Computed values

| compound | space group | system | functional | remark | result |
|---|---|---|---|---|---|
| monoclinic HfO2 | P21/c | Pd at the Hf position (PdHf), charge +1, spin 1/2, about C1 symmetry, nucleus: Hf with 7 O at 2.04 to 2.26 Å, 4.73 Å from the atom with the most spin | r²SCAN on HSE06 geometries | - | atomic spin population (Voronoi partitioning) 0.000 electrons |
| m-ZrO2 | - | Ta–vacancy complex (TaZr–VO), charge 0, spin 1/2, on the O site with 4 Zr at a mean 2.21 Å, about C1 symmetry, nucleus: Ta with 6 O at 2.03 to 2.22 Å, part of the defect and with the most spin | PBEsol on HSE06 geometries | - | atomic spin population (Voronoi partitioning) 0.461 electrons |
| Si-I | - | Pt–S complex (PtSi–SSi), charge +1, spin 1/2, about C1 symmetry, nucleus: Si with 4 Si at 2.35 to 2.37 Å, 5.92 Å from the atom with the most spin | DFT-HSE06 | - | atomic spin population (Voronoi partitioning) 0.028 electrons; s-orbital spin population in the atom's PAW sphere 0.003 electrons; PAW-sphere p spin population of the atom 0.011 electrons; d-projected spin magnetization within the atom's PAW sphere 0.001 electrons |
| diamond-cubic Ge | - | Mn interstitial defect (Mn_i), at the measured lattice, charge +2, spin 5/2, about Td symmetry, nucleus: Ge with 4 Ge at 2.45 to 2.53 Å and 1 Mn at 2.88 Å, 2.88 Å from the atom with the most spin, mean of 6 alike | PBEsol on HSE06 geometries | - | atomic spin population (Voronoi partitioning) 0.041 electrons |
| 4H-SiC | P63mc | Os at the Si position (OsSi), 4H polytype, charge +2, spin 1, on the quasi-cubic site of Si, about C3v symmetry, nucleus: Os with 4 C at 1.94 Å, part of the defect and with the most spin | PBEsol on HSE06 geometries | - | atomic spin population (Voronoi partitioning) 0.980 electrons |
| ordered Hf0.5Zr0.5O2 | Pc | Ta at the Hf position (TaHf), polar orthorhombic phase, Hf and Zr in alternate (001) planes, charge 0, spin 1/2, about C1 symmetry, nucleus: Zr with 7 O at 2.04 to 2.26 Å, 3.46 Å from the atom with the most spin | PBEsol on HSE06 geometries | - | atomic spin population (Voronoi partitioning) 0.022 electrons |
| zincblende GaP | F-43m | Sn at the P position (SnP), charge 0, spin 1/2, about C1 symmetry, nucleus: P with 4 Ga at 2.34 to 2.37 Å, 3.91 Å from the atom with the most spin | DFT-HSE06 | - | atomic spin population (Voronoi partitioning) 0.058 electrons; s-orbital spin population in the atom's PAW sphere 0.003 electrons; PAW-sphere p spin population of the atom 0.032 electrons; d-projected spin magnetization within the atom's PAW sphere 0.002 electrons |
| hexagonal La2O3 | P-3m1 | Y on La's site next to Y on La's site, charge -1, spin 1/2, about C1 symmetry, nucleus: La with 7 O at 2.31 to 2.74 Å, 3.97 Å from the atom with the most spin | PBEsol on HSE06 geometries | the defect's images may have set the spin's place | atomic spin population (Voronoi partitioning) 0.009 electrons |
| low quartz (SiO2) | - | Ge–Na complex (Ge_Si–Na_i), charge 0, spin 1/2, about C1 symmetry, nucleus: Si with 4 O at 1.60 to 1.63 Å, 3.06 Å from the atom with the most spin | r²SCAN on HSE06 geometries | this charge is never the stable one | atomic spin population (Voronoi partitioning) 0.001 electrons |
| β-Ga2O3 | C2/m | In on Ga's site next to Zn on Ga's site, charge 0, spin 1/2, on the Ga site with 4 O at a mean 1.84 Å and the Ga site with 6 O at a mean 2.00 Å, about Cs symmetry, nucleus: Ga with 6 O at 1.88 to 2.10 Å, 4.35 Å from the atom with the most spin, mean of 2 alike | DD-PBE0 on HSE06 geometries | - | atomic spin population (Voronoi partitioning) 0.000 electrons |
| cubic Y2O3 | Ia-3 | Zr on Y's site next to interstitial O, charge 0, spin 1/2, on the Y site with 6 O at a mean 2.28 Å, about C1 symmetry, nucleus: Y with 7 O at 2.24 to 2.48 Å, 2.3 Å from the atom with the most spin | DD-PBE0 on HSE06 geometries | this charge is never the stable one | atomic spin population (Voronoi partitioning) -0.006 electrons |
| corundum (Al2O3) | - | Mg–Mg complex (MgAl–MgAl), charge 0, spin 1, about Ci symmetry, nucleus: O with 4 Al at 1.87 to 2.04 Å, 2.51 Å from the atom with the most spin, mean of 2 alike | r²SCAN on HSE06 geometries | - | atomic spin population (Voronoi partitioning) 0.148 electrons |